Relaxed structures from a DFT study of interstitial Mn in Al7BN8 (Cm)

They can include metastable forms and reference structures, such as a clean host or a free molecule. Learned potentials proposed many of the starting structures, and made any amorphous part.

A periodic cell (Al105B15MnN120, atomic moments summing to 2.9 μB), relaxed in r2SCAN with forces of up to 0.10 eV/Å left:
241
Lattice="9.7746 -9.1373 5.2844 -9.7746 -9.1373 -5.2844 4.8652 -9.1373 -10.5552" pbc="T T T"
Al 0.028 -22.858 -13.12
Al 0.027 -19.783 -13.12
N -1.895 -19.677 -13.087
N -1.842 -16.862 -13.074
Al 0.067 -16.754 -13.138
Al -4.841 -16.71 -13.132
Al 0.071 -13.69 -13.135
N 0.785 -21.321 -12.289
N 0.633 -18.271 -12.268
B -2.425 -18.214 -12.25
N -4.228 -15.21 -12.269
Al -2.388 -15.214 -12.258
N 0.81 -15.226 -12.296
N 2.98 -15.276 -10.788
N 2.958 -21.32 -10.672
N -1.899 -18.264 -10.667
N -1.897 -12.183 -10.667
Al -4.898 -15.22 -10.556
N 3.118 -24.358 -10.532
Al 0.091 -21.321 -10.536
Al 4.859 -21.321 -10.535
Al -0.006 -18.264 -10.544
N 3.118 -18.282 -10.532
N -1.753 -15.223 -10.53
Al 0.122 -15.227 -10.531
Al 0.005 -12.183 -10.538
N 3.166 -12.183 -10.535
Al 2.512 -13.768 -9.759
Al 2.511 -10.598 -9.761
N 5.61 -13.738 -9.735
N 5.61 -10.628 -9.736
N 5.475 -25.922 -9.624
Al 2.475 -22.869 -9.638
N 5.486 -22.82 -9.625
N 0.591 -19.776 -9.639
Al 2.475 -19.771 -9.638
N 5.486 -19.822 -9.626
N 0.62 -16.767 -9.63
Al 2.501 -16.784 -9.641
N -4.28 -16.723 -9.638
Al -2.397 -16.712 -9.64
N 5.475 -16.719 -9.624
N -4.273 -13.727 -9.639
Al -2.398 -13.734 -9.642
N 0.63 -13.679 -9.608
N 0.63 -10.687 -9.609
N 3.312 -14.121 -8.137
N 3.312 -10.245 -8.138
Al 5.146 -13.869 -7.97
Al 5.146 -10.497 -7.971
Al 0.055 -19.812 -7.861
Al 9.845 -19.814 -7.851
Al 9.841 -16.75 -7.854
Al 0.073 -16.744 -7.854
Al -4.809 -13.693 -7.863
Al -4.809 -10.672 -7.863
N 3.031 -22.942 -7.8
Al 4.947 -22.842 -7.847
N 7.928 -22.71 -7.791
N 7.928 -19.931 -7.791
Al 4.947 -19.799 -7.848
N 3.03 -19.699 -7.8
N 3.021 -16.987 -7.778
Al 4.934 -16.794 -7.848
N -1.848 -16.624 -7.799
N 7.932 -16.642 -7.789
N -1.86 -13.84 -7.797
N 7.88 -13.827 -7.803
Al 0.043 -13.738 -7.832
N -6.723 -10.781 -7.814
Al 0.042 -10.628 -7.833
N -1.861 -10.526 -7.797
N 3.021 -7.379 -7.779
Mn 3.255 -12.183 -7.685
N 5.416 -12.183 -7.061
N 0.645 -21.321 -6.999
Al 2.487 -21.32 -6.977
N 5.714 -21.32 -7.004
B 7.345 -21.321 -6.989
N 10.44 -21.32 -6.973
N 0.807 -18.287 -7.02
B 2.458 -18.295 -7.02
N 5.546 -18.293 -6.985
Al 7.386 -18.289 -6.973
N 10.584 -18.278 -7.012
Al 2.52 -15.316 -7.011
N 5.767 -15.303 -6.981
B 7.35 -15.29 -6.966
N -4.066 -15.231 -7.02
B -2.443 -15.226 -7.002
N 0.672 -15.23 -6.984
N 10.407 -15.233 -6.984
B -7.291 -12.183 -7.03
N -4.211 -12.182 -7.008
Al -2.376 -12.183 -6.971
Al 7.327 -12.184 -6.996
N -4.066 -9.134 -7.019
B -2.443 -9.139 -7.002
N 0.672 -9.137 -6.984
N 5.767 -9.064 -6.981
Al 2.52 -9.049 -7.012
N 0.521 -12.183 -6.826
B 1.968 -12.182 -6.442
N 12.755 -18.227 -5.504
N 2.98 -18.285 -5.392
N -1.921 -15.224 -5.401
N 7.875 -15.24 -5.382
N -6.726 -12.183 -5.447
N -1.922 -9.142 -5.401
N 2.98 -6.08 -5.392
N 3.135 -21.32 -5.256
Al 5.009 -21.32 -5.254
Al 0.129 -18.279 -5.265
Al 4.876 -18.283 -5.271
Al -0.022 -15.232 -5.276
N 3.12 -15.221 -5.259
Al 5 -15.236 -5.255
Al 9.768 -15.239 -5.26
Al -4.849 -12.183 -5.291
Al 4.823 -12.183 -5.265
N 7.976 -12.184 -5.275
N -6.613 -9.108 -5.281
Al -4.751 -9.115 -5.266
Al -0.022 -9.134 -5.276
N 3.12 -9.145 -5.26
Al 5 -9.13 -5.255
Al 0.129 -6.087 -5.265
N 8.022 -18.28 -5.244
Al 9.896 -18.277 -5.247
N -1.886 -12.183 -5.191
N 2.867 -12.183 -5.151
Al -0.064 -12.183 -5.08
N 0.616 -19.825 -4.371
Al 2.496 -19.831 -4.369
N 5.501 -19.776 -4.354
Al 7.375 -19.77 -4.358
Al -2.39 -16.789 -4.382
N 5.494 -16.78 -4.353
Al 7.377 -16.791 -4.354
N 0.613 -16.726 -4.367
Al 2.494 -16.732 -4.372
Al 12.275 -16.719 -4.358
N 5.472 -13.675 -4.371
Al 7.362 -13.679 -4.371
N 10.366 -13.728 -4.354
N 5.472 -10.691 -4.371
Al 7.362 -10.688 -4.371
Al -7.185 -10.634 -4.429
Al -7.275 -7.65 -4.361
N -4.265 -7.578 -4.361
Al -2.39 -7.577 -4.382
N 0.612 -7.64 -4.367
Al 2.494 -7.634 -4.373
N 0.616 -4.541 -4.371
Al 2.496 -4.534 -4.369
N 10.394 -16.736 -4.346
Al 2.435 -13.801 -4.276
N -4.314 -13.7 -4.347
Al -2.444 -13.701 -4.332
N 0.552 -13.749 -4.307
N -4.314 -10.667 -4.346
Al -2.445 -10.665 -4.332
N 0.552 -10.618 -4.307
Al 2.435 -10.565 -4.276
N -1.845 -16.854 -2.554
Al 0.073 -16.757 -2.59
Al 9.848 -16.76 -2.57
Al 4.953 -16.74 -2.577
Al 4.947 -13.721 -2.577
Al 9.829 -13.691 -2.576
Al 4.948 -10.644 -2.577
Al 0.073 -7.609 -2.59
Al 4.953 -7.625 -2.577
N -1.844 -7.512 -2.554
Al 0.086 -4.58 -2.596
N 7.927 -16.88 -2.514
N 3.04 -16.62 -2.526
N 3.027 -13.855 -2.473
Al 0.041 -13.707 -2.529
N -1.87 -13.58 -2.501
N 7.909 -13.578 -2.531
N -1.87 -10.787 -2.501
N 7.909 -10.788 -2.531
Al 0.041 -10.659 -2.529
N 3.027 -10.511 -2.473
N 3.04 -7.746 -2.526
N -1.831 -4.691 -2.546
N 3.052 -4.447 -2.53
N 0.85 -3.046 -1.769
N 0.672 -18.267 -1.744
Al 2.508 -18.268 -1.716
Al -2.393 -15.233 -1.7
N 0.818 -15.236 -1.717
B 2.456 -15.229 -1.693
N 5.543 -15.229 -1.714
Al 7.385 -15.228 -1.706
N 10.582 -15.217 -1.736
B 12.233 -15.208 -1.736
B -2.446 -12.183 -1.704
N 0.648 -12.183 -1.699
Al 2.49 -12.183 -1.684
N 5.692 -12.183 -1.741
B 7.329 -12.183 -1.727
Al -2.392 -9.133 -1.699
N 0.818 -9.13 -1.717
B 2.456 -9.137 -1.693
N 5.543 -9.137 -1.714
Al 7.385 -9.138 -1.706
B -2.41 -6.121 -1.743
N 0.672 -6.099 -1.744
Al 2.508 -6.098 -1.716
Al -2.355 -3.045 -1.722
N 2.981 -15.233 -0.101
N 7.863 -12.183 -0.135
N 2.98 -9.133 -0.102
Al 0.018 -18.274 -0.027
Al 0.129 -15.232 0.035
Al 4.882 -15.225 0.006
N 8.026 -15.226 0.017
N 3.138 -12.183 0.035
Al 5.016 -12.184 0.025
Al 9.765 -12.183 0
Al 0.128 -9.134 0.035
Al 4.881 -9.142 0.005
N 8.026 -9.14 0.016
Al 0.017 -6.092 -0.027
N 3.161 -6.121 0.003
Al 5.023 -6.114 0.019
Al 0.201 -3.046 -0.007
Al 2.503 -13.674 0.925
N 5.506 -13.729 0.921
Al 7.388 -13.735 0.905
Al 2.502 -10.692 0.925
N 5.506 -10.638 0.922
Al 7.388 -10.631 0.905
N 5.509 -7.651 0.923
Al 2.499 -7.58 0.923
Al 2.59 -4.596 0.855
Al 9.86 -10.649 2.688
N 7.943 -10.537 2.738
B 7.364 -9.107 3.542

A periodic cell (Al105B15MnN120, charge +2, atomic moments summing to 4.5 μB), relaxed in r2SCAN with forces of up to 0.12 eV/Å left:
241
Lattice="9.7746 -9.1373 5.2844 -9.7746 -9.1373 -5.2844 4.8652 -9.1373 -10.5552" pbc="T T T"
Al 0.031 -22.837 -13.139
Al 0.034 -19.814 -13.145
N -1.879 -19.7 -13.094
N -1.874 -16.968 -13.081
Al 0.033 -16.844 -13.14
Al -4.808 -16.73 -13.133
N 0.803 -21.326 -12.298
B -2.453 -18.297 -12.297
N 0.634 -18.326 -12.272
Al -2.353 -15.3 -12.307
N -4.203 -15.209 -12.277
N 0.888 -15.391 -12.245
N 2.95 -21.316 -10.676
N -1.929 -18.276 -10.69
N 2.979 -15.251 -10.66
N -2 -12.086 -10.698
Al 4.834 -21.329 -10.552
Al -0.031 -18.285 -10.559
Al -4.897 -15.228 -10.563
N -1.77 -15.21 -10.558
Al -0.049 -12.162 -10.601
N 3.117 -24.327 -10.507
Al 0.104 -21.316 -10.544
N 3.083 -18.267 -10.534
Al 0.103 -15.245 -10.531
Al 4.869 -15.238 -10.544
N 3.116 -12.187 -10.54
Al -2.406 -16.716 -9.662
Al -2.442 -13.731 -9.665
N 0.566 -13.658 -9.673
N 0.586 -10.677 -9.676
Al 2.471 -10.679 -9.662
N 5.495 -25.897 -9.635
Al 2.47 -22.841 -9.619
N 5.511 -22.804 -9.613
N 0.59 -19.775 -9.641
Al 2.464 -19.76 -9.643
N 5.383 -19.808 -9.645
N 0.572 -16.783 -9.629
Al 2.45 -16.788 -9.634
N -4.288 -16.726 -9.641
N 5.472 -16.737 -9.622
N -4.312 -13.724 -9.63
Al 2.466 -13.684 -9.638
N 5.475 -13.735 -9.634
N 5.455 -10.626 -9.648
Mn 8.785 -21.164 -8.255
N 8.2 -23.131 -8.065
Al 0.058 -19.807 -7.87
Al 4.889 -19.709 -7.852
Al 0.042 -16.732 -7.856
Al 4.895 -16.724 -7.853
Al 9.793 -16.682 -7.86
Al 0.037 -13.708 -7.875
Al 4.925 -13.682 -7.86
Al 4.929 -10.664 -7.863
Al 0.059 -10.647 -7.868
N 3.047 -22.949 -7.785
Al 4.954 -22.843 -7.835
N 2.994 -19.648 -7.792
N 2.989 -16.863 -7.796
N -1.874 -16.618 -7.81
N 7.899 -16.594 -7.798
N -1.877 -13.822 -7.823
N 7.893 -13.827 -7.796
Al -4.834 -13.704 -7.845
N 3.005 -13.575 -7.807
N -6.771 -10.802 -7.803
N 3.009 -10.773 -7.823
Al -4.858 -10.668 -7.836
N -1.861 -10.529 -7.792
N 3.045 -7.47 -7.764
N 7.539 -19.828 -7.703
N 10.455 -21.377 -7.042
N 0.658 -21.324 -7.027
Al 2.487 -21.307 -6.982
N 0.788 -18.266 -7.019
B 2.408 -18.261 -6.997
N 5.461 -18.208 -6.96
N -4.08 -15.238 -7.014
B -2.457 -15.233 -7.008
N 0.622 -15.214 -7
Al 2.461 -15.216 -6.981
N 5.677 -15.207 -7.015
B 7.307 -15.193 -6.995
N 10.408 -15.198 -6.98
B -7.337 -12.201 -7
N -4.251 -12.183 -6.996
Al -2.409 -12.183 -6.986
N 0.797 -12.179 -7.031
B 2.425 -12.18 -7.008
N 5.512 -12.174 -7.002
Al 7.351 -12.183 -6.984
N -4.081 -9.137 -7.014
B -2.446 -9.135 -6.988
N 0.648 -9.138 -7.001
Al 2.49 -9.135 -6.974
N 5.684 -9.14 -7.02
N 5.582 -21.259 -6.926
Al 7.296 -18.145 -6.935
N 10.687 -18.104 -6.912
B 7 -20.864 -6.713
N 2.919 -18.267 -5.387
N 12.747 -18.164 -5.366
N -1.928 -15.23 -5.394
N 7.84 -15.217 -5.406
N -6.813 -12.192 -5.407
N 2.957 -12.178 -5.412
N -1.912 -9.153 -5.404
N 2.976 -6.088 -5.392
Al 0.129 -18.263 -5.263
Al 4.81 -18.245 -5.254
Al -0.03 -15.215 -5.28
N 3.102 -15.224 -5.258
Al 4.978 -15.22 -5.263
Al 9.738 -15.206 -5.266
Al -4.91 -12.189 -5.279
N -1.762 -12.187 -5.266
Al 0.115 -12.182 -5.264
Al 4.856 -12.175 -5.287
N 8.002 -12.181 -5.265
N -6.657 -9.153 -5.28
Al -0.009 -9.15 -5.278
Al -4.774 -9.15 -5.262
N 3.13 -9.146 -5.253
Al 5.005 -9.138 -5.262
N -1.723 -6.15 -5.293
Al 0.144 -6.125 -5.271
N 3.06 -21.316 -5.232
Al 4.901 -21.312 -5.168
N 7.984 -18.236 -5.238
Al 9.842 -18.241 -5.207
N 0.569 -19.831 -4.378
Al 2.442 -19.821 -4.353
Al -2.396 -16.783 -4.359
N 5.467 -16.76 -4.352
Al 2.454 -16.707 -4.369
N -4.285 -13.684 -4.358
Al -2.404 -13.668 -4.371
N 0.601 -13.726 -4.359
Al 2.481 -13.726 -4.37
N 5.474 -13.675 -4.375
Al 7.354 -13.667 -4.386
N 10.373 -13.721 -4.356
N -4.283 -10.694 -4.364
Al -2.4 -10.702 -4.368
N 5.485 -10.684 -4.365
Al 7.366 -10.689 -4.379
Al -7.292 -10.637 -4.375
N 0.606 -10.644 -4.353
Al 2.486 -10.632 -4.362
Al -7.263 -7.662 -4.378
N 0.626 -7.659 -4.36
Al 2.504 -7.657 -4.363
N -4.28 -7.598 -4.358
Al -2.388 -7.61 -4.37
N 0.59 -4.568 -4.362
Al 2.473 -4.553 -4.353
N 5.445 -19.747 -4.335
Al 7.321 -19.689 -4.299
N 0.566 -16.714 -4.346
Al 7.343 -16.745 -4.346
N 10.368 -16.699 -4.334
Al 12.246 -16.636 -4.273
Al -4.551 -4.848 -2.657
Al 0.088 -16.752 -2.56
Al 9.823 -16.758 -2.558
Al 4.928 -16.749 -2.579
Al 0.086 -13.687 -2.579
Al 4.95 -13.73 -2.603
Al 9.835 -13.7 -2.586
N 7.919 -13.602 -2.562
Al 0.077 -10.687 -2.573
Al 4.959 -10.647 -2.593
Al 0.094 -7.637 -2.585
Al 4.955 -7.638 -2.574
Al 0.098 -4.637 -2.581
N 7.912 -16.885 -2.521
N 3.003 -16.649 -2.538
N 3.036 -13.827 -2.517
N -1.834 -13.549 -2.53
N -1.841 -10.804 -2.522
N 7.918 -10.787 -2.538
N 3.042 -10.546 -2.504
N 3.04 -7.76 -2.513
N -1.814 -7.564 -2.524
N -1.832 -4.867 -2.541
N 3.023 -4.459 -2.515
N -1.847 -16.802 -2.437
N 5.722 -12.191 -1.785
B 7.368 -12.22 -1.787
N 0.598 -18.319 -1.744
Al 2.46 -18.299 -1.714
B 2.456 -15.255 -1.735
N 0.818 -15.226 -1.728
N 5.54 -15.238 -1.738
Al 7.379 -15.241 -1.72
N 10.601 -15.226 -1.736
B 12.228 -15.219 -1.694
Al -2.397 -15.11 -1.669
B -2.434 -12.169 -1.728
N 0.682 -12.189 -1.688
Al 2.523 -12.185 -1.677
Al -2.397 -9.178 -1.706
N 0.831 -9.157 -1.725
B 2.454 -9.145 -1.722
N 5.537 -9.15 -1.693
Al 7.378 -9.129 -1.719
B -2.37 -6.233 -1.709
N 0.671 -6.131 -1.703
Al 2.507 -6.112 -1.695
Al -2.291 -3.294 -1.704
N 0.801 -3.078 -1.745
N 2.997 -15.277 -0.204
N 7.917 -12.255 -0.244
N 2.981 -9.138 -0.099
Al 0.02 -18.251 0.001
Al 0.128 -15.215 0.033
Al 4.898 -15.249 -0.024
Al 5.12 -12.207 -0.041
Al 9.81 -12.211 -0.031
Al 4.884 -9.158 0.03
Al 0.075 -9.114 0.006
N 8.026 -9.127 0.017
N 3.139 -6.099 0.031
Al 5.016 -6.098 0.029
Al 0.141 -3.052 0.02
N 3.183 -12.163 0.117
Al 7.512 -10.733 0.717
Al 2.511 -13.796 0.834
N 5.628 -13.751 0.846
Al 7.49 -13.778 0.853
N 5.577 -10.663 0.939
Al 2.347 -10.621 0.872
N 5.502 -7.655 0.944
Al 2.48 -7.575 0.916
Al 2.49 -4.606 0.914
N 7.894 -10.935 2.546
Al 9.786 -10.718 2.677
Al 6.038 -10.55 2.736
B 7.287 -8.612 3.852

A periodic cell (Al105B15MnN120, charge +4, atomic moments summing to 2.8 μB), relaxed in r2SCAN with forces of up to 0.15 eV/Å left:
241
Lattice="9.7746 -9.1373 5.2844 -9.7746 -9.1373 -5.2844 4.8652 -9.1373 -10.5552" pbc="T T T"
Al 0.059 -16.759 -13.151
Al -4.817 -16.723 -13.189
Al 0.048 -22.85 -13.121
N -1.855 -19.688 -13.135
N -1.855 -16.879 -13.109
Al 0.043 -13.692 -13.128
B -2.396 -18.307 -12.397
N 0.821 -21.316 -12.298
N 0.644 -18.28 -12.304
Al -2.397 -15.223 -12.287
N 0.793 -15.224 -12.292
N -4.239 -15.254 -12.247
N -1.903 -18.341 -10.809
N 2.973 -21.315 -10.671
N 2.938 -15.227 -10.673
N -1.922 -12.185 -10.674
Al 0.133 -21.353 -10.552
Al 0.024 -18.303 -10.599
Al -0.022 -12.166 -10.562
N 3.129 -24.373 -10.533
N 3.063 -18.273 -10.517
Al 4.909 -18.27 -10.451
Al -4.911 -15.232 -10.537
N -1.771 -15.224 -10.539
Al 0.124 -15.215 -10.543
Al 4.837 -15.217 -10.548
N 3.109 -12.178 -10.536
Al -2.234 -16.824 -9.829
N 5.49 -25.907 -9.664
N 0.553 -16.787 -9.66
Al 2.463 -13.663 -9.652
Al 2.484 -10.678 -9.659
N 5.48 -10.636 -9.675
Al 2.496 -22.885 -9.646
N 5.486 -22.817 -9.636
N 0.568 -19.793 -9.643
Al 2.464 -19.781 -9.633
N 5.461 -19.818 -9.623
Al 2.443 -16.777 -9.637
N 5.45 -16.711 -9.617
N -4.268 -13.754 -9.619
Al -2.392 -13.725 -9.635
N 0.57 -13.671 -9.629
N 5.475 -13.725 -9.644
N 0.609 -10.679 -9.636
N -1.894 -17.015 -8.011
Al 4.955 -22.866 -7.851
Al 0.092 -19.863 -7.859
Al 9.819 -19.801 -7.867
Al 0.027 -16.799 -7.882
Al 9.835 -16.74 -7.861
Al 4.936 -13.704 -7.866
Al -4.838 -13.616 -7.87
Al 4.952 -10.696 -7.916
Al -4.833 -10.647 -7.867
Al 0.091 -10.637 -7.86
N 3.036 -22.991 -7.793
N 7.902 -22.713 -7.803
N 7.904 -19.918 -7.809
Al 4.933 -19.795 -7.837
N 3.013 -19.685 -7.796
N 2.997 -16.891 -7.802
Al 4.916 -16.76 -7.832
Al -3.715 -16.586 -7.796
N 7.916 -16.625 -7.791
N 7.911 -13.84 -7.81
Al 0.093 -13.698 -7.841
N 3.009 -13.588 -7.812
N -6.747 -10.787 -7.811
N 3.045 -10.775 -7.786
N -1.825 -10.494 -7.809
N 3.049 -7.501 -7.779
N -1.841 -13.745 -7.714
N 5.732 -9.143 -7.132
N 0.66 -21.356 -6.987
Al 2.5 -21.339 -6.977
N 5.694 -21.331 -7.008
B 7.319 -21.325 -6.998
N 10.407 -21.309 -6.999
N 0.786 -18.305 -7.026
B 2.434 -18.291 -6.997
N 5.521 -18.275 -6.992
Al 7.364 -18.276 -6.977
N 10.577 -18.272 -7.028
N 0.599 -15.263 -7.023
Al 2.463 -15.247 -6.996
N 5.694 -15.226 -7.013
B 7.328 -15.228 -6.988
N 10.424 -15.23 -7
B -7.331 -12.154 -7.003
N 0.828 -12.173 -7.004
B 2.455 -12.205 -7.019
N 5.54 -12.181 -7.013
Al 7.381 -12.196 -7.013
N -4.228 -12.141 -6.991
Al -2.395 -12.051 -6.95
N -4.059 -9.138 -7.025
B -2.431 -9.12 -7.014
N 0.698 -9.139 -6.954
Al 2.531 -9.135 -6.981
N -3.949 -15.028 -6.907
B -2.477 -14.676 -6.697
N 3.002 -12.217 -5.456
N 2.957 -18.28 -5.406
N 12.737 -18.27 -5.412
N 7.863 -15.241 -5.403
N -1.892 -15.109 -5.371
N -6.794 -12.182 -5.424
Al 5.215 -9.155 -5.415
N -1.914 -9.129 -5.399
N 2.979 -6.089 -5.383
N 3.14 -21.326 -5.253
Al 5.017 -21.323 -5.251
Al 0.134 -18.278 -5.26
Al 4.865 -18.276 -5.274
N 8.016 -18.277 -5.262
Al 9.892 -18.274 -5.261
Al 0.02 -15.199 -5.28
N 3.12 -15.238 -5.276
Al 5.005 -15.237 -5.261
Al 9.766 -15.245 -5.277
Al -4.898 -12.158 -5.278
Al 0.118 -12.169 -5.252
Al 4.892 -12.206 -5.308
N 8.028 -12.23 -5.289
N -6.636 -9.134 -5.283
Al -4.762 -9.131 -5.274
Al -0.039 -9.141 -5.277
Al 0.079 -6.068 -5.275
N -1.75 -12.137 -5.231
N 3.236 -9.114 -5.11
Al 2.479 -10.745 -4.458
N 0.602 -19.825 -4.365
Al 2.487 -19.832 -4.371
N 5.492 -19.774 -4.354
Al 7.374 -19.755 -4.368
Al -2.394 -16.764 -4.378
N 5.492 -16.779 -4.36
Al 7.376 -16.793 -4.367
N 0.583 -16.714 -4.377
Al 2.48 -16.724 -4.375
Al 12.261 -16.727 -4.369
Al 2.506 -13.757 -4.378
N 0.63 -13.707 -4.361
N 5.501 -13.673 -4.352
Al 7.393 -13.706 -4.365
N 10.391 -13.748 -4.358
N -4.269 -10.673 -4.367
N 5.579 -10.652 -4.391
Al 7.491 -10.728 -4.421
Al -7.28 -10.626 -4.412
Al -7.27 -7.64 -4.403
N -4.279 -7.593 -4.365
Al -2.411 -7.58 -4.369
N 0.54 -7.63 -4.357
Al 2.35 -7.564 -4.438
N 0.612 -4.557 -4.351
Al 2.481 -4.521 -4.369
N 10.385 -16.737 -4.348
N -4.269 -13.646 -4.338
Al -2.393 -13.58 -4.274
Al -2.403 -10.653 -4.346
N 0.643 -10.616 -4.336
N 5.478 -7.657 -4.276
Mn 4.086 -9.026 -3.227
N 3.35 -10.743 -2.753
Al 0.068 -16.752 -2.589
Al 4.945 -16.766 -2.587
Al 9.855 -16.777 -2.572
Al 4.949 -13.813 -2.583
Al 0.105 -13.675 -2.575
Al 9.866 -13.729 -2.581
Al 5.298 -10.951 -2.593
Al -4.805 -10.657 -2.601
Al 0.07 -10.657 -2.562
Al 0.002 -7.557 -2.58
Al 0.061 -4.568 -2.58
N -1.851 -16.863 -2.549
N 7.94 -16.897 -2.518
N 3.028 -16.632 -2.536
N 3.048 -13.857 -2.537
N 7.955 -13.653 -2.511
N -1.814 -13.554 -2.483
N 7.893 -10.95 -2.532
N -1.826 -10.763 -2.511
N 2.864 -7.824 -2.493
N -1.874 -7.479 -2.517
N -1.85 -4.697 -2.51
N 3.049 -4.438 -2.534
N 5.49 -9.151 -1.821
N 0.651 -18.267 -1.737
Al 2.488 -18.271 -1.716
N 5.548 -15.283 -1.709
Al 7.383 -15.277 -1.699
Al -2.374 -15.224 -1.7
N 0.826 -15.218 -1.75
B 2.451 -15.244 -1.727
N 10.607 -15.248 -1.722
B 12.224 -15.227 -1.729
N 5.784 -12.373 -1.657
B 7.405 -12.349 -1.68
B -2.415 -12.177 -1.697
Al 2.56 -12.215 -1.726
N 0.719 -12.144 -1.722
Al 7.488 -9.368 -1.706
Al -2.393 -9.129 -1.703
N 0.763 -9.083 -1.661
B -2.449 -6.08 -1.714
N 0.67 -6.089 -1.715
Al 2.501 -6.009 -1.684
Al -2.393 -3.039 -1.707
N 0.821 -3.043 -1.748
B 2.201 -8.799 -1.44
N 2.984 -15.219 -0.139
N 7.886 -12.213 -0.104
N 2.917 -9.071 -0.129
Al -0.004 -18.267 -0.025
Al 0.137 -15.223 0.005
Al 4.882 -15.24 0.002
N 8 -15.23 0.03
Al 0.009 -12.181 0
N 3.145 -12.156 0.007
Al 9.78 -12.195 0.015
Al 4.838 -9.115 -0.024
N 8 -9.137 0.009
N 3.133 -6.082 0.022
Al 0.118 -3.046 0.002
Al 5.013 -12.213 0.059
Al 4.989 -6.05 0.083
Al 7.37 -13.753 0.936
Al 2.501 -13.671 0.9
N 5.491 -13.747 0.944
Al 2.461 -10.697 0.924
N 5.48 -10.61 0.875
Al 7.377 -10.642 0.923
N 5.497 -7.634 0.877
Al 2.485 -4.574 0.913
Al 2.454 -7.52 0.978
Al 9.841 -10.643 2.697
N 7.92 -10.533 2.749
B 7.337 -9.135 3.549

A periodic cell (Al42B6MnN48, atomic moments summing to 2.9 μB), relaxed in r2SCAN with forces of up to 0.37 eV/Å left:
97
Lattice="9.7657 0 0.0055 4.8829 -9.1373 0.0027 -0.0177 0 -10.5579" pbc="T T T"
N 3.147 -0.009 -10.551
Al 4.891 -6.099 -10.457
N 12.806 -6.101 -10.502
N 8.029 -3.056 -10.548
Al 9.905 -3.041 -10.538
Al 5.023 -0.022 -10.541
Al 9.888 -6.102 -10.439
N 8.072 -6.103 -10.301
N 5.521 -7.63 -9.658
N 5.52 -4.57 -9.657
N 5.535 -1.569 -9.659
Al 7.414 -1.558 -9.661
Al 2.531 -1.507 -9.664
N 10.418 -1.494 -9.655
Al 7.424 -7.657 -9.603
N 10.446 -7.658 -9.62
Al 12.29 -7.632 -9.628
Al 2.523 -4.57 -9.634
Al 7.424 -4.548 -9.604
N 10.444 -4.544 -9.621
Al 9.867 -7.653 -7.861
Al 5 -7.616 -7.863
Al 4.999 -4.584 -7.863
Al 9.868 -4.547 -7.862
Al 4.992 -1.527 -7.886
Al 9.874 -1.536 -7.883
N 7.952 -7.79 -7.767
N 12.853 -7.5 -7.801
N 3.086 -4.703 -7.807
N 7.953 -4.414 -7.767
N 7.963 -1.645 -7.833
N 3.082 -1.421 -7.835
N 10.624 -6.099 -7.051
N 5.594 -6.1 -7.01
Al 7.435 -6.102 -6.991
B 12.268 -6.102 -7.029
Al 2.542 -3.045 -7.007
N 5.744 -3.048 -7.043
B 7.387 -3.049 -7.009
N 10.469 -3.035 -7.011
N 0.862 -0.013 -7.046
B 2.505 -0.017 -7.012
N 5.587 -0.027 -7.013
Al 7.426 -0.02 -7.004
N 7.886 -3.023 -5.451
N 3.004 -0.042 -5.454
N 12.818 -6.101 -5.437
Al 4.941 -6.1 -5.295
Al 9.925 -6.1 -5.294
N 3.198 -3.044 -5.287
Al 5.069 -3.032 -5.296
Al 9.784 -3.047 -5.308
Al 0.186 -0.03 -5.299
Al 4.902 -0.015 -5.31
N 8.08 -0.019 -5.285
N 8.047 -6.101 -5.248
Al 12.303 -7.653 -4.46
N 10.466 -7.648 -4.455
N 10.465 -4.551 -4.456
Al 2.536 -4.548 -4.467
N 5.522 -7.616 -4.365
Al 7.428 -7.639 -4.391
N 5.521 -4.584 -4.364
Al 7.427 -4.563 -4.393
Al 2.536 -1.573 -4.382
N 10.415 -1.567 -4.36
N 5.532 -1.495 -4.363
Al 7.419 -1.49 -4.379
N 8.218 -7.928 -2.744
Al 4.79 -7.759 -2.674
Al 10.067 -7.747 -2.664
Al 10.068 -4.453 -2.665
Al 4.784 -4.436 -2.675
N 8.215 -4.278 -2.744
N 12.696 -7.771 -2.566
N 2.927 -4.431 -2.573
Al 4.985 -1.544 -2.588
Al 9.868 -1.517 -2.586
N 3.078 -1.727 -2.528
N 7.962 -1.339 -2.524
B 6.413 -6.089 -1.984
Mn 8.183 -6.101 -1.916
N 5.077 -6.096 -1.789
N 5.583 -9.116 -1.749
N 10.373 -6.101 -1.74
Al 12.282 -6.102 -1.709
N 5.581 -3.081 -1.749
B 2.481 -3.014 -1.729
Al 7.439 -2.981 -1.73
N 10.663 -2.984 -1.705
Al 2.558 -0.084 -1.734
N 5.782 -0.078 -1.709
B 7.365 -0.051 -1.726
N 3.053 -3.056 -0.136
N 7.937 -0.009 -0.134
Al 4.941 -3.062 -0.015
Al 0.059 -0.001 -0.017
